Simulation summary

## Mg2ZnO3 (space group P-6m2), -1% biaxial strain in the (0001) plane
HSE06@PBE results
calculated E_g^dir: 4.276 eV

## Ti3Nb3Al2C4 (space group P-3m1)
GGA-PBEsol results
atomic volume: 12.8 Å^3/atom

## W3Mo5N8 (space group P3m1), +3% biaxial strain in the (0001) plane
optB88-vdW results
remark: doubtful: the average over energy may be far from the value at the Fermi level itself, and can even change the other way
electronic DOS in a window of about ±0.4 eV centered on the Fermi energy: 0.386 states/eV per atom

## rutile (titania)
AM05 results
calculated E_g^dir: 1.923 eV
experimental value: smallest direct gap = 3.2 eV (rutile)

## Ga4Te2SeS (space group P3m1)
PBE+D3(BJ) results
average nearest-neighbor distance: 2.497 angstrom
a: 3.894 angstrom
lattice constant c: 16.11 angstrom
mean distance d_avg of the 4 nearest atoms from the Ga site: 2.525 angstrom

## ordered CdS0.75Se0.25 (space group C2/m), -0.5% biaxial strain in the (001) plane
r²SCAN results
first-shell Se bond distance (max.): 2.808 angstrom
out-of-plane strain ε_⊥ for the (001) orientation: 0.419 %

## GeBiSbSe4 (space group R3m)
r2SCAN+rVV10 results
directional harmonic mean hole mass ⟨1/m_h*⟩⁻¹: 0.327 m0

## ordered Ge1.5Si1.5N4 (space group Pm), +2.25% biaxial strain in the (001) plane, other dimensions held
HSE06@PBE results
calculated band gap: 4.25 eV